We ran r²SCAN+rVV10 on Cs2ReOCl5 (I4mm) and found that its effective mass of conduction electrons within the a–b plane is 6.0 m₀ and its electron mass parallel to the c-axis is 3.6 m₀.
We ran r²SCAN+rVV10 on NaGaTeS (I212121) and found that its electron mass parallel to the c-axis is 0.25 m₀, its a-axis electron effective mass is 0.25 m₀ and its electron mass parallel to the b-axis is 0.33 m₀.
When CsCdVBr6 (C2) is calculated with r²SCAN+U+rVV10, the electron mass parallel to the b-axis is 12 m₀ and the electron effective mass at 12° from the normal to the bc plane is 20 m₀.
We ran r²SCAN+U on BiCoO(AsO4) (P-1) and found that its effective mass mn* for electrons 8° away from the a axis is 0.99 m₀, its electron mass 13° off the ab-plane normal is 1.4 m₀ and its electron effective mass at 13° from the normal to the ac plane is 2.9 m₀.
We ran r²SCAN+U on Ni2Se3O8 (C2/c) and found that its me* (4° from [10−1]) is 0.84 m₀, its electron mass parallel to the b-axis is 4.4 m₀ and its me* (8° from [101]) is 13 m₀.
When CdS2O3·2H2O (P21/c) is calculated with r²SCAN+rVV10, the electron mass parallel to the b-axis is 0.44 m₀, the effective mass mn* for electrons 10° away from the a axis is 0.45 m₀ and the electron mass 10° off the ab-plane normal is 0.56 m₀.
When FrNi2Se3 (R-3m) is calculated with r²SCAN+rVV10, the effective mass of conduction electrons within the a–b plane is 0.32 m₀ and the electron mass parallel to the c-axis is 1.1 m₀.
We ran r²SCAN+rVV10 on KTlReCl6 (P-31c) and found that its effective mass of conduction electrons within the a–b plane is 8.6 m₀ and its electron mass parallel to the c-axis is 33 m₀.
We ran DFT (r2SCAN) on CaBe2N2 (I4/mcm) and found that its effective mass of conduction electrons within the a–b plane is 0.74 m₀ and its electron mass parallel to the c-axis is 0.34 m₀.
We ran r²SCAN+rVV10 on C26H6F10N2 (P-1) and found that its me* (19° from [011]) is 4.8 m₀, its me* (23° from [1−11]) is 8.2 m₀ and its me* (23° from [11−1]) is 12 m₀.
When FrGaSeS (P-1) is calculated with r²SCAN+rVV10, the effective mass mn* for electrons 10° away from the a axis is 0.37 m₀, the me* (16° from [011]) is 0.61 m₀ and the me* (7° from [01−1]) is 2.6 m₀.
We ran r²SCAN+rVV10 on Tl2PtBrCl5 (I4mm) and found that its effective mass of conduction electrons within the a–b plane is 0.67 m₀ and its electron mass parallel to the c-axis is 0.51 m₀.